{"formula": "Mg5HgS4Se2", "sg": "P3m1, trigonal", "xc": "B1WC", "calculated min. direct gap [eV]": 2.220, "50th-percentile optical transition energy [eV]": 7.455}
{"formula": "1T-titanium(IV) sulfide", "sg": "P-3m1, trigonal", "xc": "r2SCAN+D3(BJ)", "remark": "doubtful: the gap is so narrow that the bands may be crossed or inverted", "calculated min. direct gap [eV]": 0.637}
{"formula": "InGaO3", "sg": "C2/c, monoclinic", "measured": "InGaO3 (β-Ga2O3 type, C2/m): band gap = 3.3 eV (approximate)", "xc": "DFT-PBEsol", "calculated min. direct gap [eV]": 1.516}
{"formula": "COSe", "sg": "R3m, rhombohedral", "case": "+1.5% biaxial strain in the (10-10) plane", "xc": "r2SCAN+D3(BJ)", "calculated min. direct gap [eV]": 4.543}
{"formula": "reidite (zirconium orthosilicate)", "sg": "I41/a, tetragonal", "xc": "mBJ", "calculated min. direct gap [eV]": 5.314}
{"formula": "Pb2SiO4 (dilead silicate)", "sg": "Pnma, orthorhombic", "xc": "DFT-HSE06", "calculated min. direct gap [eV]": 4.480}
{"formula": "α-silver gallate", "measured": "AgGaO2 (β, cristobalite structure, Pna21): band gap = 2.18 eV", "xc": "TPSSh", "calculated min. direct gap [eV]": 2.777}
{"formula": "W2Mo2Se3Te5", "sg": "Cm, monoclinic", "case": "at 4 GPa", "xc": "GW (G0W0@r2SCAN)", "calculated min. direct gap [eV]": 1.282}